Calculated properties

Compound; Symmetry; System; Functional; Remark; Calculated band gap [eV]
tetragonal Rb2MgSnTe4; I-42m, tetragonal; -; DFT-LDA; -; 0.85
cubic LaScGa2 (110) surface; Fm-3m, cubic; film 12.5 angstroms in thickness; HSE06 hybrid DFT; -; 0.00
NiSi2 (nickel disilicide); -; (311) film, thickness ≈ 15 Å, Sn substituted for the outermost Si; r2SCAN meta-GGA; -; 0.00
orthorhombic Ba5Ca (110) surface; Amm2, orthorhombic; film 9.1 angstroms in thickness; HSE06 hybrid DFT; -; 0.00
orthorhombic Na2UO4 (sodium monouranate); Pbam, orthorhombic; (100) surface, film 14.2 angstroms in thickness; r2SCAN meta-GGA; -; 1.86
monoclinic MgIrP (010) surface; P2_1/c, monoclinic; film 5.2 angstroms in thickness; v2-sregTM; -; 0.00
monoclinic Bi3AsTe3 (010) surface; P2_1/m, monoclinic; film 10.8 angstroms in thickness; HSE06 hybrid DFT; -; 0.00
NbW2S4Te2; Cm; sheet, 2 layers; rVV10; -; 0.00
ScSbSe2Te; Cm; sheet, 2 layers; HISS+SOC; -; 0.63
Sc3As2S; C2/m; -; MS1; -; 0.00
tetragonal GeSi2 (110) surface; I4_1/amd, tetragonal; slab thickness 8.3 Å, H-passivated; HISS; -; 2.39
orthorhombic CoNiGe (110) surface; Pmc2_1, orthorhombic; film 10.0 angstroms in thickness; HISS; -; 0.00
tetragonal YRu2GeSi (100) surface; I4mm, tetragonal; film 4.2 angstroms in thickness; HSE06 hybrid DFT; -; 0.00
tetragonal VCr2Mn3; P4/mmm, tetragonal; -; HSE06 hybrid DFT; -; 0.00
Sb2STe2; R-3m; -; rVV10; -; 0.00
triclinic Ca3Bi3As2PSe2S; P1, triclinic; -; GGA-PBEsol; -; 0.92
monoclinic Ca2PtCuAl4; Pm, monoclinic; -; HSE06 hybrid DFT; -; 0.00
Y2Al3; Cmcm; -; HSE06 hybrid DFT; -; 0.00
monoclinic MgCd2ZnTe4; Cm, monoclinic; -; GW (G₀W₀@HSE06); -; 2.44
cubic TiIrCoSi; F-43m, cubic; -; HSE06 hybrid DFT; not the ground state; 1.01
orthorhombic WIrO4 (010) surface; Cmmm, orthorhombic; film 6.7 angstroms in thickness; r2SCAN meta-GGA; -; 0.00
CuHg2BS4; I-4; (100) surface, 13.6 Å film; GGA-PBEsol; -; 0.40
cubic monocalcium silicate perovskite; -; -; r2SCAN+D3(BJ); -; 5.05
Sc2Mn2PbSi; Imma; -; HISS; -; 0.00
CdHg4Se2Te3; R3m; (11-20) surface, 6.8 Å film; HSE12s; -; 1.50
tetragonal SrAgAl3Ga3; P4mm, tetragonal; -; DFT-LDA; -; 0.00
hexagonal EuHg3 (0001) surface; P6_3/mmc, hexagonal; film 5.0 angstroms in thickness; r2SCAN meta-GGA; not the ground state; 0.00
SrRhGe3; I4mm; (100) surface, 6.6 Å film; GGA-PBEsol; -; 0.00
YCuSi; P-6m2; (11-20) surface, 12.2 Å film; GGA-PBEsol; -; 0.00
orthorhombic Ba4Cu4Co2O4SeS3; Amm2, orthorhombic; -; GGA-PBEsol; -; 0.00
tetragonal MoRuAl (110) surface; I4mm, tetragonal; film 10.4 angstroms in thickness; HSE06 hybrid DFT; -; 0.00
tetragonal Ag8Sb (100) surface; I4/mmm, tetragonal; film 4.3 angstroms in thickness; r2SCAN meta-GGA; -; 0.00